Computed values

r2SCAN meta-GGA gives rutile SnO2 in P42/mnm (at 600 K) a frequency below which phonons contribute 50% of κ$_{L}$ of 106 cm⁻¹ and a frequency below which phonons contribute 90% of κ$_{L}$ of 250 cm⁻¹.
r2SCAN meta-GGA predicts that orthorhombic TbNiIn₂ in Cmcm, no. 63 has a F$_{vib}$(50 K) of 22 meV atom⁻¹, a F$_{vib}$(100 K) of 16 meV atom⁻¹, a F$_{vib}$(200 K) of -9 meV atom⁻¹, a F$_{vib}$(298 K) of -45 meV atom⁻¹, a F$_{vib}$(600 K) of -202 meV atom⁻¹ and a F$_{vib}$(1000 K) of -469 meV atom⁻¹.
r²SCAN+rVV10 predicts that Bi$_{2}$OSr$_{4}$ in #107 has a F$_{vib}$(50 K) of 21 meV atom⁻¹, a F$_{vib}$(100 K) of 14 meV atom⁻¹, a F$_{vib}$(200 K) of -14 meV atom⁻¹, a F$_{vib}$(298 K) of -54 meV atom⁻¹, a F$_{vib}$(600 K) of -219 meV atom⁻¹ and a F$_{vib}$(1000 K) of -497 meV atom⁻¹.
r²SCAN + SOC gives electron carriers in CoNbSn in #216 (remark: The undoped crystal's own electrons and holes change the coefficient by 10 μV/K or more up to 10¹⁹ per cm³ at 900 K, and the second set's often at heavier doping and lower temperature too. Those values hang on the gap, and on giving electrons and holes the same relaxation time. HSE06 gives these bands a gap of 1.41 eV) a 300 K Seebeck coefficient when doped to 1e+18 carriers per cubic centimeter of -635 uV/K, a 300 K Seebeck coefficient when doped to 1e+19 carriers per cubic centimeter of -437 uV/K, a 300 K Seebeck coefficient when doped to 1e+20 carriers per cubic centimeter of -246 uV/K and a 300 K Seebeck coefficient when doped to 1e+21 carriers per cubic centimeter of -100 uV/K.
r2SCAN meta-GGA predicts that O$_{2}$SeSr$_{2}$TeZn$_{2}$ in #156 has a formation enthalpy of -1.9 eV per atom.
HSE06 + SOC gives valence-band holes in LiO$_{6}$Sr$_{3}$Ta in #167 a 900 K Seebeck coefficient when doped to 1e+18 carriers per cubic centimeter of 843 uV/K, a 900 K Seebeck coefficient when doped to 1e+19 carriers per cubic centimeter of 644 uV/K, a 900 K Seebeck coefficient when doped to 1e+20 carriers per cubic centimeter of 446 uV/K and a 900 K Seebeck coefficient when doped to 1e+21 carriers per cubic centimeter of 250 uV/K.
r²SCAN+rVV10 gives 1T-PtSe2 in P-3m1 (at 600 K) a frequency below which phonons contribute 50% of κ$_{L}$ of 73 cm⁻¹ and a frequency below which phonons contribute 90% of κ$_{L}$ of 129 cm⁻¹.
r2SCAN meta-GGA gives monoclinic RbAg(NO₃)₂ in P2₁/c, no. 14 a single-axis rms displacement u$_{rms}$ (Rb, 298 K) of 0.157 Å, a single-axis rms displacement u$_{rms}$ (Ag, 298 K) of 0.175 Å, a single-axis rms displacement u$_{rms}$ (N, 298 K) of 0.154 Å and a single-axis rms displacement u$_{rms}$ (O, 298 K) of 0.185 Å.
HSE06 hybrid DFT gives BiIrMgO$_{6}$ in #163 an optical dielectric constant of 23.3, a refr. index of 4.83, a Δn of 3.478, a R (below E$_{g}$) of 0.432 and an α$_{e}$ of 22.7 Å³ per formula unit.
r2SCAN meta-GGA gives Ca2Cu2HfS5 in C2/m (remark: without LO-TO splitting) a highest optical phonon frequency at Γ of 334 cm⁻¹.
r²SCAN and r²SCAN+rVV10 gives C$_{2}$H$_{4}$N$_{8}$O$_{2}$Zn in #15 an ε(0) of 5.
r2SCAN meta-GGA gives C15 CaPd2 in Fd-3m (remark: without LO-TO splitting) a highest optical phonon frequency at Γ of 251 cm⁻¹.
r²SCAN + SOC predicts that electrons in BaGe6N8 in Imm2 has a 900 K Seebeck coefficient when doped to 1e+18 carriers per cubic centimeter of -713 uV/K, a 900 K Seebeck coefficient when doped to 1e+19 carriers per cubic centimeter of -515 uV/K, a 900 K Seebeck coefficient when doped to 1e+20 carriers per cubic centimeter of -318 uV/K and a 900 K Seebeck coefficient when doped to 1e+21 carriers per cubic centimeter of -136 uV/K.
r²SCAN+U and HSE06 predicts that MnO$_{2}$Zn in #33 has a frequency of the strongest IR mode of 373 cm⁻¹, an integrated molar absorption coefficient of the strongest IR band of 699 km/mol, a combined IR intensity of all vibrational modes of 2032 km/mol and a frequency of the highest polar LO mode of 578 cm⁻¹.
HSE06 + SOC predicts that electron carriers in ordered CuIn$_{0.5}$Ga$_{0.5}$O$_{2}$ in #164 has a 900 K Seebeck coefficient when doped to 1e+18 carriers per cubic centimeter of -533 uV/K, a 900 K Seebeck coefficient when doped to 1e+19 carriers per cubic centimeter of -336 uV/K and a 900 K Seebeck coefficient when doped to 1e+20 carriers per cubic centimeter of -154 uV/K.
HSE06 + SOC predicts that valence-band holes in BaCuLaS$_{2}$Te in #63 has a 900 K Seebeck coefficient when doped to 1e+18 carriers per cubic centimeter of 637 uV/K, a 900 K Seebeck coefficient when doped to 1e+19 carriers per cubic centimeter of 439 uV/K, a 900 K Seebeck coefficient when doped to 1e+20 carriers per cubic centimeter of 244 uV/K and a 900 K Seebeck coefficient when doped to 1e+21 carriers per cubic centimeter of 79 uV/K.
r2SCAN meta-GGA gives AgCs$_{2}$F$_{4}$ in #64 an upper limit of the phonon spectrum of 436 cm⁻¹, a frequency of the uppermost LO branch as q → 0 of 436 cm⁻¹, a centroid of the phonon DOS of 157 cm⁻¹, a Debye temperature from the mean phonon frequency of 301 K, a widest phononic band gap of 59 cm⁻¹ and a zero-point vibrational energy of 29.2 meV atom⁻¹.
r²SCAN+rVV10 gives BaSe$_{4}$Y$_{2}$ in #62 an upper limit of the phonon spectrum of 247 cm⁻¹, a frequency of the uppermost LO branch as q → 0 of 247 cm⁻¹, a centroid of the phonon DOS of 129 cm⁻¹, a Debye temperature from the mean phonon frequency of 248 K, a widest phononic band gap of 0 cm⁻¹ and a zero-point vibrational energy of 24.0 meV atom⁻¹.
r2SCAN meta-GGA gives K2PbCu(NO2)6 in Fmmm (remark: without LO-TO splitting) a highest optical phonon frequency at Γ of 1391 cm⁻¹.
r2SCAN meta-GGA predicts that Lu$_{2}$O$_{2}$S in #164 (at a temperature of 300 K) has a median free path of the heat carriers of 55 nm, a median heat-carrier speed of 2.5 km s⁻¹ and a median lifetime of the phonons responsible for heat conduction of 23 ps.
HSE06 + SOC gives B$_{5}$Cu$_{3}$Pt$_{9}$ in #189 an intrinsic carrier density at 300 K of 3.9e+21 cm^-3, an intrinsic carrier density at 600 K of 3.9e+21 cm^-3 and an intrinsic carrier density at 900 K of 4e+21 cm^-3.
r²SCAN + SOC gives ZnP in Pbca (remark: The undoped crystal's own electrons and holes change the coefficient by 10 μV/K or more up to 10¹⁸ per cm³ at 900 K, and the second set's often at heavier doping and lower temperature too. Those values hang on the gap, and on giving electrons and holes the same relaxation time. r2SCAN usually makes a gap too narrow. HSE06 gives these bands a gap of 1.41 eV) an intrinsic σ/τ along the a axis at 600 K of 0.00037 ×10¹⁸ per Ω m s, an intrinsic σ/τ along the a axis at 900 K of 0.020 ×10¹⁸ per Ω m s, a σ$_{b}$/τ (undoped, 600 K) of 0.00036 ×10¹⁸ per Ω m s, a σ$_{b}$/τ (undoped, 900 K) of 0.021 ×10¹⁸ per Ω m s, an intrinsic σ/τ along c at 600 K of 0.00046 ×10¹⁸ per Ω m s and an intrinsic σ/τ along c at 900 K of 0.024 ×10¹⁸ per Ω m s.
HSE06 hybrid DFT predicts that CrF$_{6}$K in #148 has an optical dielectric constant of 2.41, a refr. index of 1.55, a Δn of 0.017, a R (below E$_{g}$) of 0.047 and an α$_{e}$ of 8.42 Å³ per formula unit.
r2SCAN meta-GGA predicts that Li2ZnSnSe4 in Pc has an optical dielectric constant of 5.39, an ε$_{ion}$ of 2.64, a refr. index of 2.32, a Δn of 0.060, a R (below E$_{g}$) of 0.158 and an α$_{e}$ of 28.2 Å³ per formula unit.